DFT results

When a (010)-oriented surface of monoclinic potassium ferrite (KFeO2) (Cc, monoclinic) is calculated with r2SCAN meta-GGA, the valence band maximum below the vacuum level is 3.83 eV.
We ran PBEsol+DMFT at 600 K with U = 6.6 eV and a fixed double counting on rhombohedral Pd3NiS (R-3c, rhombohedral) (u: 6.6, double counting: fixed, bands: pbesol, kelvin: 600) and found that its percentage of magnetic-ion-derived states at the poorer edge of the DMFT gap Eg, reported as 0 if Eg is zero or set by a wide band is 0.00 %.
We ran r2SCAN meta-GGA on NiPd9Sn2 (P-3m1) and found that its net magnetic moment μ is 0.14 Bohr magnetons per atom.
We ran r2SCAN meta-GGA on tetragonal ZnCu2Ge2 (I4_1/amd, tetragonal) and found that its volume is 15.7 Å3/atom.
When the (001) surface of Sr2Ca2MnTiGe2O12 (P1) is calculated with r2SCAN meta-GGA, the E_surf is 1.28 J/m^2.
When orthorhombic AlNiS2 (I2_12_12_1, orthorhombic) (double counting: fixed, bands: pbesol, kelvin: 600) is calculated with PBEsol+DMFT at 600 K with a fixed double counting, the percentage of magnetic-ion-derived states at the poorer edge of the DMFT gap Eg, reported as 0 if Eg is zero or set by a wide band is 53 %.
When Pd2Au2MoTe5 (P4/mmm) is calculated with r²SCAN+rVV10, the formation energy is 0.02 eV per atom.
When orthorhombic NiAs2S4 (Pnma, orthorhombic) is calculated with r²SCAN+rVV10, the largest local moment is 1.34 Bohr magnetons, the spontaneous magnetization is 0.00 T and the energy change from FM to the most stable non-FM ordering is -30 meV per magnetic atom.
We ran r2SCAN meta-GGA on tetragonal AlY3N4 (I4/mmm, tetragonal) and found that its volume is 13.3 Å3/atom.
When Pt2O2(SeO3) (Cmcm) is calculated with r²SCAN+rVV10, the net magnetic moment μ is 0.00 Bohr magnetons per atom.
We ran r2SCAN meta-GGA on β-Mn-type Re2Mo3C and found that its shear modulus μ is 47 GPa and its Young's modulus E is 136 GPa.
When BiCu3SnS4 (P-42m) is calculated with r²SCAN+rVV10, the volume is 21.9 Å3/atom.
We ran r²SCAN+rVV10 on orthorhombic ScMgSbO5 (Cmc2_1, orthorhombic) and found that its formation energy is -2.69 eV per atom.
We ran r²SCAN+U on tetragonal TcTi2O6 (P-42_1m, tetragonal) and found that its volume is 10.7 Å3/atom.
We ran r²SCAN+U, by a search for non-collinear orders on triclinic ReW2CrSrNa3O12 (P1, triclinic) and found that its net magnetic moment (non-collinear calculation) is 0.00 μB per formula unit.
We ran r2SCAN meta-GGA on triclinic BiTeS4 (P-1, triclinic) and found that its net magnetic moment μ is 0.00 Bohr magnetons per atom.
When tetragonal Pt4Pd4Mn (I4/mmm, tetragonal) is calculated with r2SCAN meta-GGA, the B0 is 207 GPa.
We ran PBEsol+DMFT at 600 K with a fixed double counting, paramagnetic on cubic Sn3Co8Sc5 (Pm-3m, cubic) (double counting: fixed, bands: pbesol, kelvin: 600) and found that its Eg (DMFT, paramagnetic) is 0.0 eV, its DFT+DMFT mass enhancement factor is 1.81, its γ per formula unit (DMFT) is 70.6 mJ/(mol K²), its largest long-lived local moment along one axis in paramagnetic DMFT is 0.38 Bohr magnetons and its max. local √⟨m_z²⟩ (DMFT) is 1.43 Bohr magnetons.
When CoF3 (I4/mcm) is calculated with r²SCAN+U, the largest local moment is 3.09 Bohr magnetons, the spontaneous magnetization is 0.00 T and the energy change from FM to the most stable non-FM ordering is -212 meV per magnetic atom. Experimentally, CoF3 (R-3c) has an ordered moment of 4.4 μB (for Co, 4.2 K).
We ran r2SCAN meta-GGA on monoclinic PbGeO4 (P2/c, monoclinic) and found that its B0 is 178 GPa.
We ran r2SCAN meta-GGA on monoclinic Pt3Ge5 (Pm, monoclinic) and found that its formation energy is -0.35 eV per atom.
We ran r2SCAN meta-GGA on monoclinic Cr8InCd3AsSe3S12(001) surface (Pm, monoclinic) (remark: may be polar) and found that its E_surf is 0.77 J/m^2.
We ran r2SCAN meta-GGA on hexagonal Ir3Fe(11-20) surface (P6_3/mmc, hexagonal) and found that its E_surf is 2.78 J/m^2.
We ran r2SCAN meta-GGA on CuGe3 (P-3m1) and found that its volume is 20.0 Å3/atom.
We ran r²SCAN+U+rVV10 on Cs2FeAuCl6 (I4/mmm) and found that its formation energy is -1.43 eV per atom.
We ran r2SCAN meta-GGA on Nb6C (C2/m) and found that its formation energy is -0.22 eV per atom.
When NiAuTe (C2/m) (no spin) is calculated with r²SCAN+rVV10, the volume is 18.0 Å3/atom.
We ran G0W0 from r²SCAN on monoclinic boron trifluoride (BF3) (P2_1/c, monoclinic) and found that its calculated Eg^dir (G0W0+SOC) is 14.68 eV and its calculated energy of the minimum direct gap above Eg in G₀W₀ with SO coupling is 0.18 eV.
We ran HSE06 hybrid DFT on tetragonal FeLaCaO4 (P4/nmm, tetragonal) and found that its volume is 13.0 Å3/atom.
When tetragonal ZrMnPbO5 (P4/nmm, tetragonal) is calculated with r²SCAN+U+rVV10, the largest local moment is 2.38 Bohr magnetons, the spontaneous magnetization is 0.30 T and the energy change from FM to the most stable non-FM ordering is 1 meV per magnetic atom.
We ran r²SCAN+rVV10 on triclinic Cd2AsSe4F (P1, triclinic) and found that its volume is 25.2 Å3/atom.
When a dilute Mn dopant in tetragonal Al2FeB2 (P4/mbm, tetragonal) is calculated with DFT (PBEsol), the E_sol(Mn_Fe) is -0.73 eV, the ΔH_sol(Mn on Fe site) at saturation is 0.69 eV and the volume change per Mn atom substituting for Fe is 0.9 Å^3.